Relaxed structures from a DFT study of an ordered monolayer of the carboxylic acid C11H5F17O2 (R-COOH → RCOO* + H*, R = 1H,1H,2H,2H-perfluorodecyl, H* on a surface anion) on bare monoclinic ZrO2(001)

They can include metastable forms, forms that only their symmetry keeps from distorting, and reference structures, such as a clean host or a free molecule. Many lattices were held, and may come from another functional. Learned potentials proposed many of the starting structures, and made any amorphous part.

A slab (11 C, 17 F, 5 H, 34 O and 16 Zr atoms), relaxed in rev-vdW-DF2 with the first 12 atoms held:
83
Lattice="5.1277 0 0 0 10.4642 0 0 0 42" pbc="T T F"
O 4.068 3.734 1
O 4.068 8.966 1
O 1.314 1.067 1.239
O 1.314 6.299 1.239
Zr 2.827 5.001 1.897
Zr 2.827 10.233 1.897
Zr 0.121 2.426 2.085
Zr 0.121 7.658 2.085
O 1.55 3.726 2.686
O 1.55 8.959 2.686
O 3.697 1.302 2.989
O 3.697 6.534 2.989
O 3.963 3.985 3.611
O 3.958 9.209 3.616
O 0.96 1.549 3.929
O 0.939 6.794 3.996
Zr 2.504 2.811 4.505
Zr 2.498 8.062 4.526
Zr 4.827 0.234 4.802
Zr 4.811 5.45 4.845
O 1.214 4.133 5.396
O 1.21 9.374 5.389
O 3.299 1.306 5.722
O 3.258 6.542 5.79
O 3.649 3.895 6.207
O 3.589 9.101 6.273
O 0.62 1.119 6.551
O 0.506 6.253 6.729
Zr 2.115 4.961 7.19
Zr 2.063 10.245 7.183
Zr 4.518 2.465 7.482
Zr 4.345 7.597 7.555
O 0.671 8.999 8.104
O 0.959 3.65 8.16
O 3.047 1.274 8.337
O 2.789 6.479 8.475
O 3.457 3.862 8.902
O 3.125 9.141 8.947
O 0.428 1.361 9.144
O 0.075 6.748 9.456
Zr 1.964 2.552 9.849
Zr 1.537 8.083 9.934
Zr 4.266 0.088 9.965
Zr 3.711 5.573 10.241
O 0.437 9.386 10.929
O 3.009 1.244 10.956
O 2.126 4.354 10.95
O 2.724 7.022 11.129
H 1.393 4.708 11.496
O 0.439 2.472 11.552
O 4.767 4.547 11.839
C 4.896 3.305 12.217
H 3.935 0.878 12.857
C 4.25 2.888 13.514
H 3.198 3.219 13.478
C 4.372 1.382 13.73
H 0.296 1.075 13.81
F 2.745 9.406 13.87
H 4.725 3.475 14.324
F 4.815 9.3 14.671
C 3.632 0.87 14.937
C 3.554 9.771 14.919
F 2.332 1.361 14.96
F 1.635 7.38 15.271
F 3.806 6.955 15.451
F 4.228 1.274 16.113
C 2.734 7.542 16.063
C 3.023 9.085 16.222
F 2.923 4.636 16.518
F 1.868 9.706 16.601
F 0.798 5.262 16.661
F 3.957 9.252 17.205
C 2.011 5.306 17.29
C 2.471 6.806 17.426
F 2.186 2.328 17.802
F 0.115 3.028 18.042
F 1.5 7.492 18.097
F 3.622 6.824 18.159
C 1.36 3.077 18.561
C 1.873 4.553 18.66
F 3.086 4.511 19.28
F 0.992 5.235 19.45
F 1.328 2.558 19.809

A slab (11 C, 17 F, 5 H, 34 O and 16 Zr atoms), relaxed in rev-vdW-DF2 with the first 12 atoms held:
83
Lattice="10.2553 0 0 0 5.2321 0 0 0 42" pbc="T T F"
O 4.068 3.734 1
O 9.196 3.734 1
O 1.314 1.067 1.239
O 6.441 1.067 1.239
Zr 2.827 5.001 1.897
Zr 7.954 5.001 1.897
Zr 0.121 2.426 2.085
Zr 5.249 2.426 2.085
O 1.55 3.726 2.686
O 6.678 3.726 2.686
O 3.697 1.302 2.989
O 8.825 1.302 2.989
O 3.961 3.982 3.615
O 9.098 3.986 3.605
O 0.932 1.579 3.981
O 6.062 1.573 3.989
Zr 2.493 2.836 4.523
Zr 7.643 2.819 4.502
Zr 4.82 0.215 4.828
Zr 9.941 0.226 4.833
O 6.377 4.166 5.345
O 1.237 4.183 5.371
O 3.261 1.297 5.754
O 8.39 1.318 5.759
O 8.771 3.891 6.236
O 3.626 3.867 6.256
O 5.616 0.973 6.716
O 0.532 1.065 6.667
Zr 7.198 4.941 7.183
Zr 2.13 5.053 7.19
Zr 4.359 2.36 7.535
Zr 9.541 2.409 7.511
O 5.978 3.56 8.029
O 0.834 3.736 8.087
O 8.037 1.227 8.393
O 2.806 1.357 8.394
O 8.352 3.88 8.937
O 3.281 3.964 8.973
O 5.273 1.429 9.433
O 0.176 1.582 9.361
Zr 6.869 2.63 9.856
Zr 1.636 2.922 9.909
Zr 9.202 0.192 10.07
Zr 4.25 5.187 10.314
O 5.818 4.043 10.79
O 0.307 4.118 10.817
O 2.6 1.272 10.949
O 7.956 1.387 11.05
O 2.909 3.756 11.655
H 2.616 1.397 11.917
O 4.146 0.037 12.664
C 3.319 4.312 12.745
H 0.836 3.365 13.23
F 1.04 0.769 13.447
F 8.903 4.626 13.362
F 8.915 2.034 13.834
H 3.194 2.742 14.14
C 2.821 3.779 14.062
C 1.287 3.737 14.163
F 6.552 2.191 14.481
C 0.696 5.097 14.451
C 9.389 5.083 14.555
F 6.616 5.211 14.565
C 8.691 1.196 14.877
H 3.27 4.351 14.883
H 0.991 3.071 14.986
C 7.114 1.123 15.114
F 1.219 0.379 15.622
F 9.052 4.211 15.557
F 4.415 1.642 16.038
F 9.277 1.712 16.005
C 6.694 1.189 16.627
F 4.948 4.795 16.617
C 5.175 0.884 16.887
F 6.97 2.445 17.085
F 7.421 0.279 17.337
F 2.399 1.714 17.893
F 2.849 4.829 18.293
C 4.692 1.16 18.352
C 3.174 0.87 18.611
F 4.895 2.471 18.67
F 5.414 0.375 19.203
F 2.925 1.065 19.923

A slab (32 O and 16 Zr atoms), relaxed in rev-vdW-DF2 with the first 12 atoms held:
48
Lattice="10.2553 0 0 0 5.2321 0 0 0 42" pbc="T T F"
O 4.068 3.734 1
O 9.196 3.734 1
O 1.314 1.067 1.239
O 6.441 1.067 1.239
Zr 2.827 5.001 1.897
Zr 7.954 5.001 1.897
Zr 0.121 2.426 2.085
Zr 5.249 2.426 2.085
O 1.55 3.726 2.686
O 6.678 3.726 2.686
O 3.697 1.302 2.989
O 8.825 1.302 2.989
O 3.965 3.989 3.636
O 9.099 3.981 3.572
O 0.933 1.582 3.975
O 6.062 1.566 3.994
Zr 2.502 2.818 4.518
Zr 7.644 2.825 4.497
Zr 9.95 0.204 4.811
Zr 4.81 0.232 4.855
O 1.281 4.2 5.338
O 6.348 4.15 5.375
O 3.27 1.326 5.773
O 8.382 1.281 5.771
O 8.784 3.851 6.132
O 3.64 3.914 6.319
O 0.538 1.022 6.637
O 5.656 1.065 6.732
Zr 2.078 5.025 7.189
Zr 7.277 4.965 7.153
Zr 9.497 2.352 7.503
Zr 4.487 2.465 7.549
O 0.857 3.621 7.957
O 5.933 3.768 8.11
O 7.925 1.25 8.449
O 2.885 1.387 8.42
O 8.483 3.885 8.697
O 3.081 4.107 9.205
O 0.078 1.526 9.313
O 5.21 1.76 9.595
Zr 7.028 2.815 9.873
Zr 1.363 2.951 9.924
Zr 3.707 0.601 10.11
Zr 8.895 0.168 10.24
O 0.26 4.274 10.835
O 7.096 4.519 10.813
O 2.524 1.714 11.12
O 8.177 1.804 11.105
